- reaction Ru(C6H6)(chd)* → Ru(cyclo[CH2CHCHCHCHCH])(C6H6)* + H* on Ru(10-15) precovered with 5.9 CO per nm², 1.69 nm² cell, chd: 1,3-cyclohexadiene: r²SCAN+rVV10//rev-vdW-DF2 (remark: the same calculation in rev-vdW-DF2 missed its lab check on clean surfaces' barriers; an adsorbate's ring lies on the surface, and has nearly left its metal) activation barrier from the adsorbed reactant 0.55 eV
- the reaction CH2C* → CH2* + C* on Al/Cu-terminated θ-CuAl2(101): rev-vdW-DF2 (remark: this method missed its lab check; the surface itself rearranges) activation barrier from the adsorbed reactant 1.64 eV
- the reaction SiH3CH3* → CH3* + SiH3* on Co/Si-terminated CoSi(100) precovered with 3.2 Me-amd per nm², 1.56 nm² cell, Me-amd: N,N'-dimethylacetamidinate: rev-vdW-DF2 (remark: this method missed its lab check on clean surfaces' barriers; it may split as it lands; the layer has a lower arrangement that the search missed) activation barrier from the adsorbed reactant 1.34 eV
- the reaction CH2CCH* → CH2* + CHC* on Hf/N-terminated HfN(100): RPBE//rev-vdW-DF2 activation barrier from the adsorbed reactant 1.38 eV
- dissociation of adsorbed CH3N(C)CH2CNC into adsorbed CH3N(C)CHCNC and H on Co(0001): rev-vdW-DF2 (remark: this method missed its lab check) activation barrier from the adsorbed reactant 0.78 eV
- reaction Ru(C6H6)(chd)* → Ru(cyclo[CCHCHCHCHCH])(chd)* + H* on Al-terminated RuAl(100) precovered with 6.2 CH3 per nm², 1.61 nm² cell, chd: 1,3-cyclohexadiene: RPBE//rev-vdW-DF2 (remark: the barrier may be too high, as the path starts above the reactants' lowest state; the reactant is unbound in this method, so this means little) activation barrier from the adsorbed reactant 3.53 eV
- reaction cyclo[CCCHCHCHCH]* → CCHCHCHCHC* on Mo/Si-terminated tetragonal MoSi2(110): rev-vdW-DF2 (remark: this method missed its lab check) activation barrier from the adsorbed reactant 2.02 eV
- the reaction CH3CH(CH3)OH* → CH3C(CH3)OH* + H* on Ir(111) precovered with 1.9 (MeCp) per nm², 1.61 nm² cell: r²SCAN+rVV10//rev-vdW-DF2 (remark: the same calculation in rev-vdW-DF2 missed its lab check on clean surfaces' barriers) activation barrier from the adsorbed reactant 0.66 eV
- the reaction CNH* → CN* + H* on Al/Cu-terminated η2-CuAl(001) (axes b < c < a): RPBE//rev-vdW-DF2 activation barrier from the adsorbed reactant 0.62 eV
- formation of Mo(acac)* and O* from MoO(acac)* on the Mo(321) facet, acac: acetylacetonate: optB88-vdW//rev-vdW-DF2 (remark: the same calculation in rev-vdW-DF2 missed its lab check) activation barrier from the adsorbed reactant 0.88 eV
- Si$_2$H$_6$* → SiH$_3$SiH$_2$* + H* on the Si-terminated tetragonal WSi$_2$(112) surface with 9.6 CO/nm² preadsorbed, surface cell area 1.24 nm²: optB88-vdW//rev-vdW-DF2 (remark: the same calculation in rev-vdW-DF2 missed its lab check on clean surfaces' barriers; the surface itself rearranges; the layer rearranges into a lower form than its reference; an adsorbed state may be short-lived; the layer has a lower arrangement that the search missed; counts from the reactant's rearranged layer; the search may have missed a lower arrangement of the layer; may include a further rebuilding of the surface; the layer is metastable; the top lies below the separated reactants or products) activation barrier from the adsorbed reactant 0.99 eV
- splitting of chemisorbed CH$_2$N into adsorbed HCN and a hydrogen adatom on Al-terminated Ni$_2$Al$_3$(10$\bar{1}$1): optB88-vdW//rev-vdW-DF2 (remark: the same calculation in rev-vdW-DF2 missed its lab check) activation barrier from the adsorbed reactant 1.22 eV
- reaction Ta(N(CH3)2)4(NH3)* → Ta(HN(CH3)2)(N(CH3)2)3(NH2)* on N-terminated ε-TaN(10-11): RPBE//rev-vdW-DF2 (remark: a reactant or product has no intact minimum; further bonds break past the saddle) activation barrier from the adsorbed reactant 0.82 eV
- H elimination from adsorbed SiHCl$_3$ to adsorbed SiCl$_3$ on Si-terminated CoSi$_2$(111) carrying 4.0 Cp/nm², surface cell area 1.49 nm²: RPBE//rev-vdW-DF2 (remark: the layer has a lower arrangement that the search missed; the barrier may be too low, as DFT didn't follow the whole path; the reactant is unbound in this method, so this means little) activation barrier from the adsorbed reactant 2.16 eV
- the reaction Ni(iPr-amd)2* → Ni(CH3CH(CH2)NC(CH3)NCH(CH3)CH3)(iPr-amd)* + H* on Al/Ni-terminated NiAl(110) precovered with 21.9 Ni per nm², 1.64 nm² cell, iPr-amd: N,N'-diisopropylacetamidinate: RPBE//rev-vdW-DF2 (remark: may include the slab's own magnetism; the barrier may be far too high, as the path may not begin at the reactant's lowest pose; the surface itself rearranges; the program warned about an electronic state) activation barrier from the adsorbed reactant 1.45 eV
- reaction Zr(CH2)(CH3)Cp2* → Zr(CH3)Cp2* + CH2* on Si-terminated ZrSi2(021) (axes c < a < b): RPBE//rev-vdW-DF2 activation barrier from the adsorbed reactant 0.76 eV
- HCOOH* dissociation to HCOO* + H* on PF$_3$/Rh(111) with 3.0 PF$_3$ species/nm², surface cell area 1.01 nm²: rev-vdW-DF2 (remark: this method missed its lab check on clean surfaces' barriers) activation barrier from the adsorbed reactant 0.44 eV, reverse activation barrier from the separately adsorbed products 1.03 eV
- splitting of chemisorbed MoOBr into adsorbed MoO and a bromine adatom on Si-terminated Mo$_5$Si$_3$(110): r²SCAN+rVV10//rev-vdW-DF2 (remark: the same calculation in rev-vdW-DF2 missed its lab check; the barrier may be too low, as DFT didn't follow the whole path) activation barrier from the adsorbed reactant 1.36 eV
- reaction Ni(CH2CHCH2)(Cp)* → Ni(CH2CCH2)(Cp)* + H* on Si-terminated NiSi2(111) precovered with 5.2 CH2CHCH2 per nm², surface cell area 1.15 nm²: rev-vdW-DF2 (remark: this method missed its lab check on clean surfaces' barriers; the surface itself rearranges; the layer rearranges into a lower form than its reference; the layer has a lower arrangement that the search missed; counts from the reactant's rearranged layer; the top may be too high, as its layer is in a higher form than the reactant's; the search may have missed a lower arrangement of the layer) activation barrier from the adsorbed reactant 2.47 eV
- reaction Sc(Me-amd)Cp2* → ScCp2* + Me-amd* on Al/Sc-terminated Al3Sc(111) precovered with 6.9 CH3 per nm², 2.03 nm² cell, Me-amd: N,N'-dimethylacetamidinate: rev-vdW-DF2 (remark: this method missed its lab check on clean surfaces' barriers; the layer rearranges into a higher form than its reference, and a lower one may exist; DFT didn't follow the whole path) activation barrier from the adsorbed reactant 2.74 eV, energy of the transition state relative to the gas-phase reactant 2.05 eV
- the reaction SiH3OCH(CH3)2* → SiH2OCH(CH3)2* + H* on Si/Ti-terminated Ti5Si3(0001): r²SCAN+rVV10//rev-vdW-DF2 (remark: the same calculation in rev-vdW-DF2 missed its lab check; run without spin, with rev-vdW-DF2's change with spin added; the program warned about an electronic state; the saddle has no imaginary mode on a rigid slab; the barrier may be too low, as DFT didn't follow the whole path; it probably has a faster way to split; the saddle is mainly another motion than the bond's breaking) activation barrier from the adsorbed reactant 0.37 eV
- reaction Ni(iPr-dad)2* → Ni(iPr-dad)* + iPr-dad* on Ni/Si-terminated NiSi(111) precovered with 3.9 I per nm², 1.54 nm² cell, iPr-dad: 1,4-diisopropyl-1,4-diazabutadiene: RPBE//rev-vdW-DF2 (remark: a lower path may have been missed; the reactant is unbound in this method, so this means little) activation barrier from the adsorbed reactant 1.23 eV
- reaction Si(CH3)2(OC(CF3)(CHC(CF3)(O)))* → hfac* + Si(CH3)2* on Cu(111), hfac: hexafluoroacetylacetonate: RPBE//rev-vdW-DF2 (remark: the top lies below the separated reactants or products) activation barrier from the adsorbed reactant -0.22 eV